Relaxed structures from a DFT study of these cases:
- a 2-atom Ag cluster on Mo(110), with half a layer of O in threefold hollows (2×1)
- a single Ag adatom on Mo(110), with half a layer of O in threefold hollows (2×1)
- a 3-atom Ag cluster on Mo(110), with half a layer of O in threefold hollows (2×1)
- a 4-atom Ag cluster on Mo(110), with half a layer of O in threefold hollows (2×1)
- a 5-atom Ag cluster on Mo(110), with half a layer of O in threefold hollows (2×1)
- a 6-atom Ag cluster on Mo(110), with half a layer of O in threefold hollows (2×1)

They can include metastable forms and reference structures, such as a clean host or a free molecule. Learned potentials proposed many of the starting structures, and made any amorphous part.

A slab (AgMo64O8), relaxed in r2SCAN+rVV10 with the first 32 atoms held:
73
Lattice="10.8912 0 0 -3.6304 10.2683 0 0 0 26.3" pbc="T T F"
Mo 0.908 1.284 2
Mo 3.63 1.284 2
Mo 6.353 1.284 2
Mo 9.076 1.284 2
Mo 0 3.851 2
Mo 2.723 3.851 2
Mo 5.446 3.851 2
Mo 8.168 3.851 2
Mo -0.908 6.418 2
Mo 1.815 6.418 2
Mo 4.538 6.418 2
Mo 7.261 6.418 2
Mo -1.815 8.985 2
Mo 0.908 8.985 2
Mo 3.63 8.985 2
Mo 6.353 8.985 2
Mo 0 0 4.223
Mo 2.723 0 4.223
Mo 5.446 0 4.223
Mo 8.168 0 4.223
Mo -0.908 2.567 4.223
Mo 1.815 2.567 4.223
Mo 4.538 2.567 4.223
Mo 7.261 2.567 4.223
Mo -1.815 5.134 4.223
Mo 0.908 5.134 4.223
Mo 3.63 5.134 4.223
Mo 6.353 5.134 4.223
Mo -2.723 7.701 4.223
Mo 0 7.701 4.223
Mo 2.723 7.701 4.223
Mo 5.446 7.701 4.223
Mo 3.61 1.293 6.419
Mo 9.055 1.305 6.441
Mo 2.705 3.865 6.424
Mo 8.153 3.866 6.447
Mo 1.8 6.436 6.428
Mo 7.241 6.429 6.431
Mo 0.889 9 6.42
Mo 6.337 9 6.437
Mo 0.894 1.296 6.486
Mo 6.341 1.283 6.466
Mo -0.002 3.859 6.488
Mo 5.439 3.857 6.479
Mo -0.899 6.434 6.465
Mo 4.537 6.419 6.486
Mo -1.822 8.991 6.485
Mo 3.628 8.991 6.482
Mo 5.333 0.085 8.616
Mo 10.773 0.098 8.634
Mo 4.422 2.648 8.612
Mo 3.525 5.215 8.629
Mo 8.96 5.26 8.629
Mo 2.616 7.785 8.626
Mo 8.065 7.761 8.64
Mo 1.831 2.538 8.688
Mo 7.253 2.523 8.708
Mo 9.882 2.626 8.677
Mo 0.927 5.106 8.689
Mo 6.371 5.107 8.716
Mo 0.016 7.67 8.688
Mo 5.463 7.673 8.701
Mo -0.89 10.232 8.694
Mo 4.545 10.241 8.703
O 1.316 0.911 9.811
O 6.721 0.883 9.828
O 0.445 3.482 9.831
O 5.787 3.465 9.821
O -0.459 6.064 9.83
O 4.932 6.054 9.822
O -1.43 8.614 9.811
O 4.026 8.612 9.814
Ag 8.527 3.715 10.905

A slab (AgMo64O8), relaxed in RPBE with the first 32 atoms held:
73
Lattice="10.8912 0 0 -3.6304 10.2683 0 0 0 26.3" pbc="T T F"
Mo 0.908 1.284 2
Mo 3.63 1.284 2
Mo 6.353 1.284 2
Mo 9.076 1.284 2
Mo 0 3.851 2
Mo 2.723 3.851 2
Mo 5.446 3.851 2
Mo 8.168 3.851 2
Mo -0.908 6.418 2
Mo 1.815 6.418 2
Mo 4.538 6.418 2
Mo 7.261 6.418 2
Mo -1.815 8.985 2
Mo 0.908 8.985 2
Mo 3.63 8.985 2
Mo 6.353 8.985 2
Mo 0 0 4.223
Mo 2.723 0 4.223
Mo 5.446 0 4.223
Mo 8.168 0 4.223
Mo -0.908 2.567 4.223
Mo 1.815 2.567 4.223
Mo 4.538 2.567 4.223
Mo 7.261 2.567 4.223
Mo -1.815 5.134 4.223
Mo 0.908 5.134 4.223
Mo 3.63 5.134 4.223
Mo 6.353 5.134 4.223
Mo -2.723 7.701 4.223
Mo 0 7.701 4.223
Mo 2.723 7.701 4.223
Mo 5.446 7.701 4.223
Mo 0.892 1.295 6.533
Mo 3.608 1.293 6.456
Mo 6.342 1.283 6.511
Mo 9.052 1.307 6.486
Mo -0.002 3.858 6.533
Mo 2.702 3.866 6.462
Mo 5.442 3.855 6.522
Mo 8.15 3.865 6.492
Mo -0.901 6.429 6.513
Mo 1.797 6.438 6.465
Mo 4.538 6.418 6.53
Mo 7.243 6.429 6.475
Mo -1.822 8.988 6.53
Mo 0.886 9.001 6.457
Mo 3.628 8.991 6.526
Mo 6.333 9.001 6.477
Mo 5.33 0.094 8.688
Mo 10.772 0.097 8.711
Mo 4.418 2.653 8.682
Mo 3.52 5.226 8.7
Mo 8.958 5.244 8.723
Mo 2.613 7.793 8.7
Mo 8.058 7.773 8.714
Mo 1.823 2.543 8.762
Mo 7.246 2.538 8.8
Mo 9.88 2.642 8.762
Mo 0.919 5.117 8.762
Mo 6.359 5.115 8.794
Mo 0.006 7.676 8.764
Mo 5.451 7.683 8.779
Mo -0.902 10.239 8.768
Mo 4.534 10.251 8.783
O 1.316 0.915 9.925
O 6.714 0.884 9.944
O 0.466 3.492 9.947
O 5.772 3.47 9.934
O -0.453 6.074 9.944
O 4.933 6.061 9.935
O -1.426 8.617 9.924
O 4.026 8.618 9.929
Ag 8.546 3.673 11.11

A slab (AgMo64O8), relaxed in PBEsol with the first 32 atoms held:
73
Lattice="10.8912 0 0 -3.6304 10.2683 0 0 0 26.3" pbc="T T F"
Mo 0.908 1.284 2
Mo 3.63 1.284 2
Mo 6.353 1.284 2
Mo 9.076 1.284 2
Mo 0 3.851 2
Mo 2.723 3.851 2
Mo 5.446 3.851 2
Mo 8.168 3.851 2
Mo -0.908 6.418 2
Mo 1.815 6.418 2
Mo 4.538 6.418 2
Mo 7.261 6.418 2
Mo -1.815 8.985 2
Mo 0.908 8.985 2
Mo 3.63 8.985 2
Mo 6.353 8.985 2
Mo 0 0 4.223
Mo 2.723 0 4.223
Mo 5.446 0 4.223
Mo 8.168 0 4.223
Mo -0.908 2.567 4.223
Mo 1.815 2.567 4.223
Mo 4.538 2.567 4.223
Mo 7.261 2.567 4.223
Mo -1.815 5.134 4.223
Mo 0.908 5.134 4.223
Mo 3.63 5.134 4.223
Mo 6.353 5.134 4.223
Mo -2.723 7.701 4.223
Mo 0 7.701 4.223
Mo 2.723 7.701 4.223
Mo 5.446 7.701 4.223
Mo 3.608 1.294 6.399
Mo 6.339 1.284 6.442
Mo 9.053 1.306 6.422
Mo 2.704 3.865 6.403
Mo 8.153 3.866 6.43
Mo -0.902 6.436 6.44
Mo 1.799 6.438 6.408
Mo 7.241 6.43 6.411
Mo 0.888 9.002 6.399
Mo 6.336 9.001 6.418
Mo 0.889 1.298 6.463
Mo -0.005 3.861 6.464
Mo 5.438 3.859 6.456
Mo 4.535 6.42 6.463
Mo -1.826 8.992 6.462
Mo 3.625 8.993 6.458
Mo 5.337 0.094 8.573
Mo 10.778 0.108 8.595
Mo 1.82 2.546 8.64
Mo 9.889 2.636 8.636
Mo 4.423 2.657 8.569
Mo 0.916 5.115 8.64
Mo 3.529 5.225 8.587
Mo 8.967 5.273 8.594
Mo 0.004 7.68 8.638
Mo 2.621 7.795 8.584
Mo 8.069 7.773 8.6
Mo -0.902 10.241 8.645
Mo 7.235 2.53 8.663
Mo 6.36 5.115 8.671
Mo 5.451 7.681 8.654
Mo 4.532 10.248 8.655
O 1.327 0.915 9.767
O 6.73 0.883 9.783
O 0.456 3.486 9.784
O 5.791 3.466 9.777
O -0.443 6.072 9.785
O 4.941 6.057 9.776
O -1.417 8.618 9.765
O 4.036 8.614 9.769
Ag 8.523 3.709 10.824

A slab (Ag2Mo64O8), relaxed in r2SCAN+rVV10 with the first 32 atoms held:
74
Lattice="10.8912 0 0 -3.6304 10.2683 0 0 0 26.3" pbc="T T F"
Mo 0.908 1.284 2
Mo 3.63 1.284 2
Mo 6.353 1.284 2
Mo 9.076 1.284 2
Mo 0 3.851 2
Mo 2.723 3.851 2
Mo 5.446 3.851 2
Mo 8.168 3.851 2
Mo -0.908 6.418 2
Mo 1.815 6.418 2
Mo 4.538 6.418 2
Mo 7.261 6.418 2
Mo -1.815 8.985 2
Mo 0.908 8.985 2
Mo 3.63 8.985 2
Mo 6.353 8.985 2
Mo 0 0 4.223
Mo 2.723 0 4.223
Mo 5.446 0 4.223
Mo 8.168 0 4.223
Mo -0.908 2.567 4.223
Mo 1.815 2.567 4.223
Mo 4.538 2.567 4.223
Mo 7.261 2.567 4.223
Mo -1.815 5.134 4.223
Mo 0.908 5.134 4.223
Mo 3.63 5.134 4.223
Mo 6.353 5.134 4.223
Mo -2.723 7.701 4.223
Mo 0 7.701 4.223
Mo 2.723 7.701 4.223
Mo 5.446 7.701 4.223
Mo 3.61 1.296 6.413
Mo 9.056 1.302 6.444
Mo 2.702 3.859 6.414
Mo 1.801 6.435 6.421
Mo 7.245 6.429 6.444
Mo 0.891 9.004 6.417
Mo 6.334 8.999 6.434
Mo 0.891 1.294 6.49
Mo 6.345 1.284 6.467
Mo 5.435 3.85 6.465
Mo -0.011 3.866 6.488
Mo 8.153 3.872 6.456
Mo -0.902 6.431 6.474
Mo 4.535 6.419 6.48
Mo -1.811 9.001 6.466
Mo 3.629 8.987 6.484
Mo 5.338 0.085 8.615
Mo 10.78 0.08 8.647
Mo 4.42 2.646 8.601
Mo 3.514 5.218 8.613
Mo 2.624 7.784 8.623
Mo 8.062 7.803 8.626
Mo 1.832 2.533 8.685
Mo 7.255 2.526 8.708
Mo 9.878 2.637 8.675
Mo 0.929 5.103 8.68
Mo 6.34 5.097 8.713
Mo 8.966 5.234 8.695
Mo 0.018 7.671 8.675
Mo 5.469 7.675 8.722
Mo -0.892 10.233 8.685
Mo 4.549 10.237 8.704
O 1.308 0.908 9.815
O 6.73 0.882 9.825
O 5.784 3.437 9.822
O 0.449 3.476 9.83
O 4.884 6.035 9.826
O -0.403 6.072 9.842
O -1.38 8.624 9.822
O 4.027 8.614 9.824
Ag 8.536 3.679 10.981
Ag 7.588 6.294 10.96

A slab (Ag2Mo64O8), relaxed in r2SCAN+rVV10 with the first 32 atoms held:
74
Lattice="10.8912 0 0 -3.6304 10.2683 0 0 0 26.3" pbc="T T F"
Mo 0.908 1.284 2
Mo 3.63 1.284 2
Mo 6.353 1.284 2
Mo 9.076 1.284 2
Mo 0 3.851 2
Mo 2.723 3.851 2
Mo 5.446 3.851 2
Mo 8.168 3.851 2
Mo -0.908 6.418 2
Mo 1.815 6.418 2
Mo 4.538 6.418 2
Mo 7.261 6.418 2
Mo -1.815 8.985 2
Mo 0.908 8.985 2
Mo 3.63 8.985 2
Mo 6.353 8.985 2
Mo 0 0 4.223
Mo 2.723 0 4.223
Mo 5.446 0 4.223
Mo 8.168 0 4.223
Mo -0.908 2.567 4.223
Mo 1.815 2.567 4.223
Mo 4.538 2.567 4.223
Mo 7.261 2.567 4.223
Mo -1.815 5.134 4.223
Mo 0.908 5.134 4.223
Mo 3.63 5.134 4.223
Mo 6.353 5.134 4.223
Mo -2.723 7.701 4.223
Mo 0 7.701 4.223
Mo 2.723 7.701 4.223
Mo 5.446 7.701 4.223
Mo 3.634 1.286 6.449
Mo 9.073 1.28 6.414
Mo 2.719 3.848 6.444
Mo 8.171 3.854 6.415
Mo 1.811 6.418 6.442
Mo 7.261 6.42 6.407
Mo 0.912 8.984 6.439
Mo 6.353 8.982 6.408
Mo 0.883 1.276 6.47
Mo 6.363 1.288 6.492
Mo -0.01 3.846 6.491
Mo 5.469 3.857 6.469
Mo -0.916 6.411 6.489
Mo 4.56 6.428 6.461
Mo -1.837 8.974 6.46
Mo 3.639 8.99 6.487
Mo 3.576 5.205 8.625
Mo -0.85 10.187 8.62
Mo 5.368 0.017 8.689
Mo 10.831 0.08 8.659
Mo 1.875 2.499 8.671
Mo 7.328 2.493 8.672
Mo 4.472 2.649 8.667
Mo 9.915 2.639 8.672
Mo 0.988 5.105 8.684
Mo 6.415 5.057 8.659
Mo 9.019 5.211 8.672
Mo 5.507 7.627 8.662
Mo 0.068 7.664 8.661
Mo 2.651 7.747 8.657
Mo 8.107 7.775 8.661
Mo 4.596 10.195 8.671
O 6.816 0.862 9.817
O 0.397 1.686 9.828
O 5.962 3.45 9.828
O -0.466 4.271 9.816
O 5.016 6.013 9.807
O -1.353 6.836 9.809
O 4.079 8.568 9.807
O -2.298 9.39 9.806
Ag 3.655 1.232 10.898
Ag 2.725 3.881 10.908

A slab (Ag2Mo64O8), relaxed in RPBE with the first 32 atoms held:
74
Lattice="10.8912 0 0 -3.6304 10.2683 0 0 0 26.3" pbc="T T F"
Mo 0.908 1.284 2
Mo 3.63 1.284 2
Mo 6.353 1.284 2
Mo 9.076 1.284 2
Mo 0 3.851 2
Mo 2.723 3.851 2
Mo 5.446 3.851 2
Mo 8.168 3.851 2
Mo -0.908 6.418 2
Mo 1.815 6.418 2
Mo 4.538 6.418 2
Mo 7.261 6.418 2
Mo -1.815 8.985 2
Mo 0.908 8.985 2
Mo 3.63 8.985 2
Mo 6.353 8.985 2
Mo 0 0 4.223
Mo 2.723 0 4.223
Mo 5.446 0 4.223
Mo 8.168 0 4.223
Mo -0.908 2.567 4.223
Mo 1.815 2.567 4.223
Mo 4.538 2.567 4.223
Mo 7.261 2.567 4.223
Mo -1.815 5.134 4.223
Mo 0.908 5.134 4.223
Mo 3.63 5.134 4.223
Mo 6.353 5.134 4.223
Mo -2.723 7.701 4.223
Mo 0 7.701 4.223
Mo 2.723 7.701 4.223
Mo 5.446 7.701 4.223
Mo 3.608 1.296 6.448
Mo 2.7 3.859 6.45
Mo 0.889 1.292 6.534
Mo 6.347 1.286 6.512
Mo 9.053 1.303 6.487
Mo 5.438 3.85 6.51
Mo -0.012 3.865 6.532
Mo 8.151 3.873 6.506
Mo -0.904 6.426 6.525
Mo 1.797 6.437 6.458
Mo 4.537 6.418 6.523
Mo 7.247 6.427 6.493
Mo -1.812 8.997 6.511
Mo 0.888 9.005 6.453
Mo 3.63 8.987 6.527
Mo 6.335 8.999 6.478
Mo 5.334 0.095 8.685
Mo 10.776 0.085 8.722
Mo 4.416 2.654 8.671
Mo 3.508 5.225 8.68
Mo 0.009 7.678 8.748
Mo 2.619 7.796 8.692
Mo 8.057 7.798 8.713
Mo 1.824 2.538 8.757
Mo 7.247 2.541 8.8
Mo 9.877 2.647 8.756
Mo 0.921 5.111 8.751
Mo 6.331 5.108 8.804
Mo 8.96 5.227 8.803
Mo 5.455 7.683 8.8
Mo -0.902 10.238 8.756
Mo 4.536 10.248 8.782
O 1.312 0.911 9.925
O 6.722 0.884 9.94
O 5.767 3.442 9.937
O 0.468 3.484 9.943
O 4.866 6.039 9.937
O -1.371 8.633 9.934
O 4.024 8.621 9.937
O -0.384 6.085 9.96
Ag 8.575 3.617 11.191
Ag 7.597 6.298 11.165

A slab (Ag2Mo64O8), relaxed in PBEsol with the first 32 atoms held:
74
Lattice="10.8912 0 0 -3.6304 10.2683 0 0 0 26.3" pbc="T T F"
Mo 0.908 1.284 2
Mo 3.63 1.284 2
Mo 6.353 1.284 2
Mo 9.076 1.284 2
Mo 0 3.851 2
Mo 2.723 3.851 2
Mo 5.446 3.851 2
Mo 8.168 3.851 2
Mo -0.908 6.418 2
Mo 1.815 6.418 2
Mo 4.538 6.418 2
Mo 7.261 6.418 2
Mo -1.815 8.985 2
Mo 0.908 8.985 2
Mo 3.63 8.985 2
Mo 6.353 8.985 2
Mo 0 0 4.223
Mo 2.723 0 4.223
Mo 5.446 0 4.223
Mo 8.168 0 4.223
Mo -0.908 2.567 4.223
Mo 1.815 2.567 4.223
Mo 4.538 2.567 4.223
Mo 7.261 2.567 4.223
Mo -1.815 5.134 4.223
Mo 0.908 5.134 4.223
Mo 3.63 5.134 4.223
Mo 6.353 5.134 4.223
Mo -2.723 7.701 4.223
Mo 0 7.701 4.223
Mo 2.723 7.701 4.223
Mo 5.446 7.701 4.223
Mo 3.609 1.297 6.392
Mo 6.344 1.285 6.443
Mo 9.055 1.303 6.425
Mo 2.7 3.859 6.393
Mo 5.433 3.851 6.441
Mo 8.152 3.872 6.439
Mo -0.905 6.432 6.45
Mo 1.8 6.437 6.401
Mo 7.245 6.43 6.427
Mo -1.814 9.003 6.441
Mo 0.891 9.006 6.396
Mo 6.335 9 6.417
Mo 0.887 1.296 6.466
Mo -0.015 3.867 6.464
Mo 4.534 6.421 6.458
Mo 3.627 8.988 6.46
Mo 5.343 0.095 8.571
Mo 10.784 0.091 8.607
Mo 1.822 2.54 8.637
Mo 9.886 2.646 8.635
Mo 4.422 2.655 8.559
Mo 0.917 5.11 8.631
Mo 3.515 5.226 8.568
Mo 0.006 7.68 8.624
Mo 2.629 7.795 8.58
Mo 8.07 7.817 8.59
Mo -0.904 10.243 8.634
Mo 7.24 2.533 8.664
Mo 6.322 5.102 8.668
Mo 8.973 5.246 8.655
Mo 5.46 7.681 8.678
Mo 4.538 10.243 8.657
O 1.321 0.913 9.768
O 6.739 0.881 9.78
O 5.788 3.437 9.779
O 0.46 3.48 9.784
O 4.884 6.036 9.78
O -0.391 6.079 9.795
O -1.362 8.633 9.776
O 4.034 8.616 9.778
Ag 8.532 3.683 10.903
Ag 7.587 6.285 10.883

A slab (Ag3Mo64O8), relaxed in r2SCAN+rVV10 with the first 32 atoms held:
75
Lattice="10.8912 0 0 -3.6304 10.2683 0 0 0 26.3" pbc="T T F"
Mo 0.908 1.284 2
Mo 3.63 1.284 2
Mo 6.353 1.284 2
Mo 9.076 1.284 2
Mo 0 3.851 2
Mo 2.723 3.851 2
Mo 5.446 3.851 2
Mo 8.168 3.851 2
Mo -0.908 6.418 2
Mo 1.815 6.418 2
Mo 4.538 6.418 2
Mo 7.261 6.418 2
Mo -1.815 8.985 2
Mo 0.908 8.985 2
Mo 3.63 8.985 2
Mo 6.353 8.985 2
Mo 0 0 4.223
Mo 2.723 0 4.223
Mo 5.446 0 4.223
Mo 8.168 0 4.223
Mo -0.908 2.567 4.223
Mo 1.815 2.567 4.223
Mo 4.538 2.567 4.223
Mo 7.261 2.567 4.223
Mo -1.815 5.134 4.223
Mo 0.908 5.134 4.223
Mo 3.63 5.134 4.223
Mo 6.353 5.134 4.223
Mo -2.723 7.701 4.223
Mo 0 7.701 4.223
Mo 2.723 7.701 4.223
Mo 5.446 7.701 4.223
Mo 3.611 1.294 6.408
Mo 2.706 3.863 6.41
Mo 1.801 6.436 6.41
Mo 7.247 6.432 6.449
Mo 0.891 9.001 6.41
Mo 6.332 9.002 6.441
Mo 0.895 1.298 6.489
Mo 6.346 1.284 6.466
Mo 9.063 1.302 6.46
Mo 5.441 3.844 6.467
Mo -0.003 3.869 6.476
Mo 8.153 3.868 6.456
Mo -0.905 6.432 6.474
Mo 4.536 6.419 6.478
Mo -1.818 9.005 6.468
Mo 3.624 8.982 6.468
Mo 5.332 0.079 8.601
Mo 4.418 2.649 8.599
Mo 3.52 5.219 8.606
Mo 2.623 7.787 8.611
Mo 8.054 7.829 8.631
Mo 10.791 0.05 8.686
Mo 1.835 2.529 8.675
Mo 7.247 2.528 8.717
Mo 9.868 2.679 8.697
Mo 0.928 5.101 8.666
Mo 6.344 5.094 8.721
Mo 8.976 5.208 8.692
Mo 0.018 7.667 8.671
Mo 5.462 7.669 8.723
Mo -0.893 10.235 8.675
Mo 4.534 10.22 8.708
O 1.35 0.906 9.832
O 6.699 0.864 9.822
O 5.784 3.434 9.83
O 0.507 3.501 9.842
O 4.883 6.025 9.83
O -0.417 6.065 9.832
O -1.364 8.62 9.824
O 4.005 8.582 9.835
Ag 9.447 1.1 10.975
Ag 8.5 3.7 11.043
Ag 7.59 6.312 10.95

A slab (Ag3Mo64O8), relaxed in r2SCAN+rVV10 with the first 32 atoms held:
75
Lattice="10.8912 0 0 -3.6304 10.2683 0 0 0 26.3" pbc="T T F"
Mo 0.908 1.284 2
Mo 3.63 1.284 2
Mo 6.353 1.284 2
Mo 9.076 1.284 2
Mo 0 3.851 2
Mo 2.723 3.851 2
Mo 5.446 3.851 2
Mo 8.168 3.851 2
Mo -0.908 6.418 2
Mo 1.815 6.418 2
Mo 4.538 6.418 2
Mo 7.261 6.418 2
Mo -1.815 8.985 2
Mo 0.908 8.985 2
Mo 3.63 8.985 2
Mo 6.353 8.985 2
Mo 0 0 4.223
Mo 2.723 0 4.223
Mo 5.446 0 4.223
Mo 8.168 0 4.223
Mo -0.908 2.567 4.223
Mo 1.815 2.567 4.223
Mo 4.538 2.567 4.223
Mo 7.261 2.567 4.223
Mo -1.815 5.134 4.223
Mo 0.908 5.134 4.223
Mo 3.63 5.134 4.223
Mo 6.353 5.134 4.223
Mo -2.723 7.701 4.223
Mo 0 7.701 4.223
Mo 2.723 7.701 4.223
Mo 5.446 7.701 4.223
Mo 3.614 1.301 6.419
Mo 9.057 1.3 6.444
Mo 2.702 3.861 6.418
Mo 1.799 6.435 6.424
Mo 7.243 6.433 6.44
Mo 0.89 8.999 6.422
Mo 6.334 9 6.438
Mo 0.896 1.293 6.487
Mo 6.342 1.284 6.471
Mo -0.007 3.862 6.489
Mo 5.439 3.851 6.472
Mo 8.153 3.868 6.453
Mo -0.914 6.43 6.484
Mo 4.532 6.423 6.483
Mo -1.807 9.006 6.464
Mo 3.627 8.988 6.486
Mo 5.34 0.091 8.616
Mo 10.779 0.085 8.646
Mo 4.425 2.648 8.607
Mo 3.511 5.216 8.615
Mo 2.625 7.784 8.63
Mo 8.066 7.804 8.623
Mo 1.828 2.537 8.688
Mo 7.262 2.529 8.712
Mo 9.875 2.643 8.677
Mo 0.928 5.105 8.684
Mo 6.334 5.097 8.697
Mo 8.968 5.239 8.673
Mo 0.021 7.679 8.685
Mo 5.477 7.671 8.73
Mo -0.895 10.236 8.684
Mo 4.553 10.235 8.71
O 1.31 0.914 9.814
O 6.735 0.886 9.826
O 0.436 3.483 9.831
O 5.801 3.453 9.82
O 4.88 6.03 9.825
O -0.433 6.07 9.829
O -1.388 8.623 9.824
O 4.025 8.612 9.829
Ag 8.532 3.687 10.991
Ag 7.562 6.325 10.966
Ag 8.12 5.055 13.232

A slab (Ag3Mo64O8), relaxed in r2SCAN+rVV10 with the first 32 atoms held:
75
Lattice="10.8912 0 0 -3.6304 10.2683 0 0 0 26.3" pbc="T T F"
Mo 0.908 1.284 2
Mo 3.63 1.284 2
Mo 6.353 1.284 2
Mo 9.076 1.284 2
Mo 0 3.851 2
Mo 2.723 3.851 2
Mo 5.446 3.851 2
Mo 8.168 3.851 2
Mo -0.908 6.418 2
Mo 1.815 6.418 2
Mo 4.538 6.418 2
Mo 7.261 6.418 2
Mo -1.815 8.985 2
Mo 0.908 8.985 2
Mo 3.63 8.985 2
Mo 6.353 8.985 2
Mo 0 0 4.223
Mo 2.723 0 4.223
Mo 5.446 0 4.223
Mo 8.168 0 4.223
Mo -0.908 2.567 4.223
Mo 1.815 2.567 4.223
Mo 4.538 2.567 4.223
Mo 7.261 2.567 4.223
Mo -1.815 5.134 4.223
Mo 0.908 5.134 4.223
Mo 3.63 5.134 4.223
Mo 6.353 5.134 4.223
Mo -2.723 7.701 4.223
Mo 0 7.701 4.223
Mo 2.723 7.701 4.223
Mo 5.446 7.701 4.223
Mo 3.614 1.301 6.418
Mo 9.056 1.301 6.443
Mo 2.702 3.862 6.417
Mo 1.798 6.435 6.423
Mo 7.243 6.434 6.439
Mo 0.89 8.999 6.421
Mo 6.334 9 6.438
Mo 0.896 1.293 6.485
Mo 6.342 1.284 6.47
Mo -0.008 3.862 6.488
Mo 5.439 3.85 6.471
Mo 8.153 3.869 6.453
Mo -0.914 6.431 6.483
Mo 4.533 6.424 6.482
Mo -1.806 9.006 6.464
Mo 3.627 8.988 6.485
Mo 5.341 0.093 8.614
Mo 10.778 0.088 8.644
Mo 4.426 2.647 8.606
Mo 3.511 5.217 8.613
Mo 2.627 7.783 8.629
Mo 8.067 7.803 8.623
Mo 1.828 2.538 8.686
Mo 7.263 2.53 8.711
Mo 9.876 2.642 8.676
Mo 0.927 5.106 8.682
Mo 6.332 5.098 8.694
Mo 8.968 5.242 8.674
Mo 0.022 7.68 8.684
Mo 5.478 7.672 8.729
Mo -0.895 10.237 8.682
Mo 4.553 10.235 8.709
O 1.312 0.914 9.813
O 6.738 0.886 9.825
O 0.437 3.483 9.83
O 5.802 3.453 9.82
O 4.883 6.03 9.825
O -0.43 6.071 9.828
O -1.386 8.623 9.822
O 4.026 8.612 9.828
Ag 8.527 3.688 10.989
Ag 7.555 6.326 10.966
Ag 8.235 5.099 13.219

A slab (Ag3Mo64O8), relaxed in RPBE with the first 32 atoms held:
75
Lattice="10.8912 0 0 -3.6304 10.2683 0 0 0 26.3" pbc="T T F"
Mo 0.908 1.284 2
Mo 3.63 1.284 2
Mo 6.353 1.284 2
Mo 9.076 1.284 2
Mo 0 3.851 2
Mo 2.723 3.851 2
Mo 5.446 3.851 2
Mo 8.168 3.851 2
Mo -0.908 6.418 2
Mo 1.815 6.418 2
Mo 4.538 6.418 2
Mo 7.261 6.418 2
Mo -1.815 8.985 2
Mo 0.908 8.985 2
Mo 3.63 8.985 2
Mo 6.353 8.985 2
Mo 0 0 4.223
Mo 2.723 0 4.223
Mo 5.446 0 4.223
Mo 8.168 0 4.223
Mo -0.908 2.567 4.223
Mo 1.815 2.567 4.223
Mo 4.538 2.567 4.223
Mo 7.261 2.567 4.223
Mo -1.815 5.134 4.223
Mo 0.908 5.134 4.223
Mo 3.63 5.134 4.223
Mo 6.353 5.134 4.223
Mo -2.723 7.701 4.223
Mo 0 7.701 4.223
Mo 2.723 7.701 4.223
Mo 5.446 7.701 4.223
Mo 3.609 1.295 6.441
Mo 2.703 3.864 6.445
Mo 1.796 6.437 6.445
Mo 0.888 9.001 6.443
Mo 0.895 1.296 6.532
Mo 6.349 1.285 6.51
Mo 9.06 1.302 6.508
Mo 5.443 3.846 6.51
Mo -0.007 3.864 6.528
Mo 8.154 3.868 6.507
Mo -0.907 6.427 6.525
Mo 4.537 6.42 6.52
Mo 7.247 6.431 6.496
Mo -1.821 9.001 6.513
Mo 3.627 8.983 6.512
Mo 6.331 9.002 6.487
Mo 5.33 0.09 8.669
Mo 1.828 2.536 8.743
Mo 4.414 2.659 8.665
Mo 0.921 5.106 8.738
Mo 3.514 5.229 8.671
Mo 0.011 7.673 8.742
Mo 2.618 7.8 8.678
Mo 8.052 7.821 8.719
Mo -0.898 10.239 8.743
Mo 10.792 0.06 8.766
Mo 7.237 2.541 8.806
Mo 9.864 2.666 8.805
Mo 6.335 5.108 8.813
Mo 8.97 5.21 8.794
Mo 5.448 7.679 8.803
Mo 4.526 10.238 8.8
O 1.374 0.912 9.942
O 6.683 0.871 9.936
O 5.766 3.44 9.941
O 4.864 6.029 9.94
O -0.397 6.075 9.948
O -1.353 8.628 9.934
O 3.997 8.585 9.948
O 0.527 3.51 9.957
Ag 9.496 1.01 11.188
Ag 8.535 3.67 11.25
Ag 7.587 6.332 11.153

A slab (Ag3Mo64O8), relaxed in PBEsol with the first 32 atoms held:
75
Lattice="10.8912 0 0 -3.6304 10.2683 0 0 0 26.3" pbc="T T F"
Mo 0.908 1.284 2
Mo 3.63 1.284 2
Mo 6.353 1.284 2
Mo 9.076 1.284 2
Mo 0 3.851 2
Mo 2.723 3.851 2
Mo 5.446 3.851 2
Mo 8.168 3.851 2
Mo -0.908 6.418 2
Mo 1.815 6.418 2
Mo 4.538 6.418 2
Mo 7.261 6.418 2
Mo -1.815 8.985 2
Mo 0.908 8.985 2
Mo 3.63 8.985 2
Mo 6.353 8.985 2
Mo 0 0 4.223
Mo 2.723 0 4.223
Mo 5.446 0 4.223
Mo 8.168 0 4.223
Mo -0.908 2.567 4.223
Mo 1.815 2.567 4.223
Mo 4.538 2.567 4.223
Mo 7.261 2.567 4.223
Mo -1.815 5.134 4.223
Mo 0.908 5.134 4.223
Mo 3.63 5.134 4.223
Mo 6.353 5.134 4.223
Mo -2.723 7.701 4.223
Mo 0 7.701 4.223
Mo 2.723 7.701 4.223
Mo 5.446 7.701 4.223
Mo 3.609 1.295 6.386
Mo 6.345 1.285 6.443
Mo 9.062 1.302 6.443
Mo 5.439 3.845 6.443
Mo 2.704 3.863 6.389
Mo 8.152 3.869 6.437
Mo 1.799 6.437 6.389
Mo 7.247 6.433 6.433
Mo -1.822 9.007 6.443
Mo 0.889 9.002 6.389
Mo 3.623 8.982 6.444
Mo 6.33 9.002 6.423
Mo 0.891 1.299 6.465
Mo -0.007 3.87 6.452
Mo -0.909 6.433 6.45
Mo 4.534 6.42 6.456
Mo 5.335 0.089 8.558
Mo 10.798 0.06 8.648
Mo 1.825 2.537 8.627
Mo 4.42 2.657 8.556
Mo 0.917 5.108 8.617
Mo 3.521 5.228 8.562
Mo 0.007 7.676 8.621
Mo 2.628 7.798 8.566
Mo 8.062 7.843 8.597
Mo -0.903 10.243 8.625
Mo 7.233 2.533 8.674
Mo 9.876 2.691 8.659
Mo 6.327 5.096 8.677
Mo 8.983 5.221 8.651
Mo 5.453 7.673 8.681
Mo 4.519 10.225 8.665
O 1.364 0.911 9.785
O 6.702 0.863 9.778
O 5.784 3.434 9.785
O 0.52 3.508 9.796
O 4.884 6.024 9.785
O -0.403 6.073 9.785
O -1.347 8.629 9.779
O 4.012 8.58 9.79
Ag 9.438 1.11 10.897
Ag 7.592 6.297 10.873
Ag 8.505 3.701 10.968
